1. tetragonal MgF₂, selenium substitutional on fluorine: G0W0 from r²SCAN + r²SCAN relaxation energies (remark: a charge may not be stable; an unsure finite-size correction; the carriers may be the host's own; the host's gap may be too narrow; not converged with the cell's size; not checked against measurements) ε(5+/4+) − Ev 1.85 eV